Calculated properties

| Crystal | Space group | System | Functional | Remark | Result |
|---|---|---|---|---|---|
| vapor-phase abstraction reaction of Sn(CH3)4 with oxygen atoms producing Sn(CH2)(CH3)3 and OH | - | - | CCSD(T)//ωB97X-D3(BJ) | the same calculation in ωB97M-V missed its lab check on activation energies; its basis overbinds saddles with such heavy atoms, so the barrier is probably too low | activation enthalpy at 298 K (from separated reactants, triplet path) 28.3 kJ/mol |
| hydroxyl-covered α-Al2O3(0001) bearing 5.1 bridging and 5.1 terminal OH per nm² | - | Cl atom (bonded to Hf; one of 2 alike) of intact adsorbed HfCl4, adsorbed at an areal density of 0.73/nm² | PBEsol ΔSCF on r2SCAN+rVV10 geometries | not checked against measurements; a bond of the surface opens | core-level Cl 2p3/2 binding-energy shift (relative to Cl bonded to Hf in gaseous HfCl4) -1.58 eV |
| C | Fd-3m | interstitial N, net spin 0 μB at charge +1 and 1 μB at charge 0 | r2SCAN | this method missed its lab check | transition level above valence band (+1/0) 0.24 eV; transition level below conduction band (+1/0) 4.12 eV |
| WF6 adsorbed on hydroxylated MgO(111), with 13.1 bridging OH per nm² | - | coverage 1.09 per nm², intact | ωB97M-V//r2SCAN+rVV10 | not checked against measurements; at best metastable, as a reacted form is lower in r2SCAN+rVV10; a bond of the surface opens | adsorption energy (negative if bound) -1.81 eV |
| TiN | #225 | vacancy-mediated migration of Hf, on the Ti sublattice, in a pair with one Ti vacancy | PBEsol on r2SCAN geometries | the same calculation in r2SCAN missed its lab check | activation energy of diffusion at a fixed vacancy concentration 4.63 eV |
| MgCl2(10-14) surface | - | ligand transfer Cl* + CF3COOH → CF3COO* + HCl, which hands CF3COO to a top Mg atom (originally bonded to 5 Cl), 1.56 nm^2 surface supercell | RPBE//r2SCAN+rVV10 | r2SCAN+rVV10 missed its lab check on barriers; a lower path may exist | activation barrier (from the adsorbed state) 0.81 eV; transition-state energy (relative to the separated reactants) 0.37 eV; reverse barrier (from the adsorbed products) 0.16 eV; overall barrier (largest rise from any state to a later one, desorption included) 0.81 eV |
| bare β-Ga2O3(010) | - | ordered monolayer of the phosphonic acid C18H39O3P (R-PO(OH)2 → RPO3H* + H*, R = octadecyl, H* on a surface anion) | rev-vdW-DF2 | not checked against measurements; the uncoated surface has a lower, rebuilt form; a small difference, which magnifies errors; at one density or more, protons moved, so the layer isn't quite the equation's product; at one density or more, includes a rearrangement of the surface | reaction energy per added molecule (on going from 1.46 to 2.91 per nm², negative if favourable) -4.8 eV; reaction energy per added molecule (on going from 2.91 to 4.37 per nm², negative if favourable) -3.7 eV |
| single P adatom on the Au(111) surface | - | - | r2SCAN+rVV10 | - | distance to the nearest Au atom (at the easiest hop's saddle) 2.31 Å; height above the clean surface's outermost atom (at the easiest hop's saddle) 1.56 Å; Bader charge (at the easiest hop's saddle) 0.16 e; magnitude of its Hirshfeld spin moment (at the easiest hop's saddle) 0.00 μB |